Calculated properties

When a short-circuited VN(111)/Al₀.₈₆B₀.₁₄N(0001)/VN(111) capacitor with a wurtzite film and N-terminated electrodes (t = 8 cation layers, cation-ordered alloy (minority species in zigzag chains), VN (B1) strained to lattice-match the film, monodomain state) is calculated with PBEsol with a finer k-mesh on r2SCAN+rVV10 geometries (remark: the same calculation in r2SCAN+rVV10 missed its lab check; an electrode reconstructed; an interface reacted; sensitive to spin; includes any change in the interface's bonding), the change in electron Schottky barrier height on polarization reversal (P away from minus toward the electrode) is 0.19 eV.
We ran LDA on r2SCAN+rVV10 geometries on a wurtzite Al₀.₆₇Sc₀.₃₃N(0001) capacitor with Ru(0001) electrodes under short-circuit boundary conditions (8 cation planes thick, ordered alloy with zigzag chains of the rarer cation, hcp Ru strained to fit the film, abrupt single-domain model, with 1 N added for each outermost cation at its top interface, at the bottom electrode) (remark: the same calculation in r2SCAN+rVV10 missed its lab check; includes any change in the interface's bonding) and found that its change in electron Schottky barrier height on polarization reversal (P away from minus toward the electrode) is -0.04 eV.
We ran r2SCAN+rVV10 on a short-circuited TiN(111)/Al₀.₆₇Sc₀.₃₃N(0001)/TiN(111) capacitor with a wurtzite film and Ti-terminated electrodes (8 cation planes thick, ordered alloy with zigzag chains of the rarer cation, rock-salt TiN strained to fit the film, single domain, with In in place of all the outermost cations at its top interface, at the bottom electrode) (remark: this method missed its lab check; the electrode is strained by up to 5.6%; an interface reacted; includes any change in the interface's bonding) and found that its change in electron Schottky barrier height on polarization reversal (P away from minus toward the electrode) is -1.18 eV and its eff. screening length is -0.049 angstrom.
We ran LDA on r2SCAN+rVV10 geometries on a ferroelectric Pca2_1 ZrO₂(001) film sandwiched between W(110) electrodes under short-circuit conditions (8 cation planes thick, bcc W strained to fit the film, abrupt single-domain model, polarization counted from cubic fluorite, with 1/2 O removed for each outermost cation at its top interface, at the bottom electrode) (remark: the same calculation in r2SCAN+rVV10 missed its lab check; includes any change in the interface's bonding) and found that its change in electron Schottky barrier height on polarization reversal (P away from minus toward the electrode) is -0.32 eV.
When a shorted capacitor of polar (Pca21) ZrO2 (001) between Mo(110) electrodes (8 cation planes thick, bcc Mo strained to fit the film, abrupt single-domain model, polarization counted from cubic fluorite, with 1/2 F added for each outermost cation at its top interface, at the bottom electrode) is calculated with r2SCAN+rVV10 (remark: this method missed its lab check; includes any change in the interface's bonding), the change in electron Schottky barrier height on polarization reversal (P away from minus toward the electrode) is 0.00 eV and the eff. screening length is 0.000 angstrom.
We ran TASK on r2SCAN+rVV10 geometries on a polar Pca2_1 Hf₀.₅Zr₀.₅O₂(001) slab between two RuAl(110) electrodes held at the same potential (8 cation planes thick, ordered alloy, CsCl-type RuAl strained to fit the film, abrupt single-domain model, polarization counted from cubic fluorite, with 1/2 O removed and 1/2 N added for each outermost cation at its top interface, at the top electrode) (remark: the same calculation in r2SCAN+rVV10 missed its lab check; includes any change in the interface's bonding) and found that its change in electron Schottky barrier height on polarization reversal (P away from minus toward the electrode) is -0.04 eV.
When a ferroelectric Pca2_1 Hf₀.₅Zr₀.₅O₂(111) film sandwiched between Ru(0001) electrodes under short-circuit conditions (6 cation planes thick, ordered alloy, hcp Ru strained to fit the film, abrupt single-domain model, polarization counted from cubic fluorite, with Nb in place of the metal of the electrode's first plane at its top interface, at the top electrode) is calculated with TASK on r2SCAN+rVV10 geometries (remark: the same calculation in r2SCAN+rVV10 missed its lab check; includes any change in the interface's bonding), the change in electron Schottky barrier height on polarization reversal (P away from minus toward the electrode) is -0.27 eV.
We ran PBEsol on r2SCAN+rVV10 geometries on a short-circuited Pt(111)/wurtzite Al₀.₆₇Sc₀.₃₃N(0001)/Pt(111) capacitor (8 cation planes thick, ordered alloy with zigzag chains of the rarer cation, fcc Pt strained to fit the film, abrupt single-domain model, with Al in place of the metal of the electrode's first plane at its top interface, at the top electrode) (remark: the same calculation in r2SCAN+rVV10 missed its lab check; an electrode reconstructed; includes any change in the interface's bonding) and found that its change in electron Schottky barrier height on polarization reversal (P away from minus toward the electrode) is 0.71 eV.